Formula	Symmetry	Case	Functional	Remark	Result
OH-terminated a-SiO2, 4.1 OH/nm²	-	etch step (*O)Si(OH)3 + H2O(g) → *OH + Si(OH)4(g) (H2O breaking the last Si-O back bond, with a neighbouring group of the surface as the proton's relay; once the site has reacted with 1 H2O), one Si at the site coordinated before the step to O at 1.61, 1.62, 1.63 and 1.64 Å, 1.45 nm² simulation cell	r²SCAN+rVV10	one patch of a glass that a learned potential made; one site of one small amorphous model; the surface is metastable, as it has a lower form	qTS(Si) of the reacting atom (Bader) 3.31 e
orthorhombic Si2N2O (disilicon dinitride oxide)	Cmc2_1	oxygen monovacancy (V_O), charge +1, spin 1/2, about Cs symmetry, nucleus: Si with 3 N at 1.69 to 1.70 Å, with the most spin, mean of 2 alike	r²SCAN on HSE06 geometries	this charge is never the stable one; the isotropic part lacks core polarization	isotropic part of the ²⁹Si hyperfine tensor -192 MHz; anisotropic HF interaction constant b for ²⁹Si (defined by A∥ = a + 2b) -22.0 MHz
H-loss channel forming GeH2(NH2)⁻ in DEA to gaseous GeH3(NH2)	-	-	r²SCAN-D4//ωB97X-D3(BJ)	not checked against measurements	thermochemical threshold Eth(0 K) 1.98 eV
H interstitial near the Al2O3/Al0.25Ga0.75N(0001) interface	-	4.6 Å into the Al0.25Ga0.75N from interface 1, the Ga face, (0001), of Al0.25Ga0.75N against Al2O3, bonded to 1 N at charge +1, bonded to 1 Al + 2 Ga at charge -1	r2SCAN	one site in one model; its depth differs with its charge; the same calculation in HSE06 missed its lab check	+1/-1 trap level above the Al0.25Ga0.75N valence band edge 2.33 eV
an isolated pair of neutral Ag and Hf atoms	-	lowest electronic state found, relative to the separate atoms	scalar-relativistic MP2	not checked against measurements; lacks spin-orbit coupling, which matters here	V(r = 1.1 Å) 146.9 eV; V(r = 1.2 Å) 92.70 eV; V(r = 1.3 Å) 58.82 eV; V(r = 1.4 Å) 37.25 eV; V(r = 1.5 Å) 23.54 eV; V(r = 1.6 Å) 14.85 eV
gas-phase protolysis RhCp(CO)2 + HCl → RhCl(CO)2 + CpH	-	-	PBE0-D3(BJ)//ωB97X-D3(BJ)	the same calculation in ωB97M-V missed its lab check on transition metals' reaction enthalpies	enthalpy of reaction at 298 K 97.2 kJ mol⁻¹
bare Mo(110)	-	reaction Zr(NMe2)4 → C8H23N4Zr* + H* (by C-H scission; Zr(NMe2)4 = tetrakis(dimethylamido)zirconium), 1.12 nm² cell	rev-vdW-DF2//r²SCAN+rVV10	r2SCAN+rVV10 missed its lab check on barriers; crowded by its periodic images	transition-state energy relative to the adsorbed state 0.42 eV; ETS relative to the separated reactants -2.98 eV
zinc blende GaN co-doped with 8.33% Zn and 4.17% Ta on the cation sites	-	σ = 0, single SQS configuration, Ga42Zn4Ta2N48	LDA	not checked against measurements	energy difference from the wurtzite phase, E − E_wurtzite 44.2 meV per formula unit